[DFT-PBE] PtSSe, two-dimensional crystal: ionization energy = 5.9 eV
[DFT-PBEsol] Sb₂SeTe₂, two-dimensional crystal, isotropic in-plane strain of +0.5% (remark: doubtful): ionization energy = 5.5 eV
[DFT-PBEsol] Bi₂S₃, two-dimensional crystal, isotropic in-plane strain of -2%: ionization energy = 6.3 eV
[DFT-PBEsol] Zn₂PBr, two-dimensional crystal, +1.5% uniaxial strain along the shortest lattice vector (remark: doubtful): ionization energy = 4.2 eV
[DFT-PBEsol] W₂Te₃S, two-dimensional crystal (remark: doubtful): ionization energy = 5.1 eV
[DFT-PBE] HfZrSe₂Te₂, two-dimensional crystal, +6% uniaxial strain along the shortest lattice vector: ionization energy = 5.0 eV
[vdW-DF-cx] Ge₄SSeTe₂, two-dimensional crystal, isotropic in-plane strain of +1.6%: ionization energy = 4.6 eV
[DFT-PBE] ScSbSe₃, two-dimensional crystal (remark: doubtful): ionization energy = 6.3 eV
[DFT-PBEsol] Bi₃SbTe₆, two-dimensional crystal, isotropic in-plane strain of +2%: ionization energy = 5.4 eV
[SCAN] BiInS₃, two-dimensional crystal (remark: doubtful): ionization energy = 6.4 eV
[HSEsol] GeSe, two-dimensional crystal, +4.8% uniaxial strain along the shortest lattice vector, other dimensions fixed: ionization energy = 5.0 eV
[DFT-HSE06] ScSbSe₂Te, two-dimensional crystal (remark: doubtful): ionization energy = 6.2 eV
[DFT-r2SCAN] WMoS₂Te₂, two-dimensional crystal: ionization energy = 5.2 eV
[r²SCAN+SOC] MoSe₂, two-dimensional crystal: ionization energy = 5.4 eV
[DFT-r2SCAN] HfSn₃Se₆S₂, two-dimensional crystal: ionization energy = 6.5 eV
[DFT-PBE] GeTe, sheet: ionization energy = 4.2 eV
[DFT (LDA)] W2S3Se, sheet, +3% uniaxial strain along a shortest lattice vector (remark: doubtful): ionization energy = 5.6 eV
[SCAN] WTe₂, two-dimensional crystal, isotropic in-plane strain of +0.75%: ionization energy = 4.9 eV
[revTPSS] ScSbSeTe₂, two-dimensional crystal, isotropic in-plane strain of -1.2% (remark: doubtful): ionization energy = 5.7 eV
[PBE+D3] BiSbTe₃, two-dimensional crystal, isotropic in-plane strain of +6% (remark: doubtful): ionization energy = 4.7 eV
[HSE06@PBE] In₅SbSe₉, two-dimensional crystal (remark: doubtful): ionization energy = 5.8 eV
[DFT-r2SCAN] HfSSe, sheet, +1.6% uniaxial strain along a shortest lattice vector (remark: doubtful): ionization energy = 6.0 eV
[DFT-HSE06] WS₂, two-dimensional crystal, isotropic in-plane strain of +2%: ionization energy = 6.2 eV
[DFT-PBEsol] MoSSe, sheet (remark: doubtful): ionization energy = 5.3 eV
[DFT-PBEsol] BiGaTe₃, two-dimensional crystal, constrained to the BiSbTe₃ lattice (remark: doubtful): ionization energy = 4.5 eV
[r²SCAN+rVV10] H2FeO2, sheet, +1% biaxial strain in its plane: ionization energy = 1.4 eV
[HSE06@PBE] In₃Ga₃S₂Se₄, two-dimensional crystal (remark: doubtful): ionization energy = 6.5 eV
[DFT-PBE] As4Se3S3, sheet, +4% uniaxial strain along a shortest lattice vector (remark: doubtful): ionization energy = 5.4 eV
[BLYP+D3] Al₆TeSe₃S₂, two-dimensional crystal (remark: doubtful): ionization energy = 5.4 eV
[DFT (LDA)] Ge₂NCl, two-dimensional crystal: ionization energy = 5.0 eV
[DFT-PBE] MnNiP₂S₆, two-dimensional crystal, -2% uniaxial strain along the shortest lattice vector: ionization energy = 5.2 eV
[DFT-PBEsol] MgCdBr₄, two-dimensional crystal: ionization energy = 7.1 eV